{"compound": "the gas-phase dissociation W(CO)5(PMe3) → W(CO)4(PMe3) + CO", "method": "r2SCAN-D4//ωB97X-D3(BJ)", "remark": "not checked against measurements", "bond dissociation energy at 0 K [eV]": 2.14}
{"compound": "the gas-phase dissociation MnCp(CO)2(N2) → MnCp(CO)(N2) + CO", "method": "B2GP-PLYP-D3(BJ)//ωB97X-D3(BJ)", "remark": "not checked against measurements; the double hybrid and the other functionals disagree; a ground state's spin is unsure; spin-contaminated", "bond dissociation energy at 0 K [eV]": 3.09}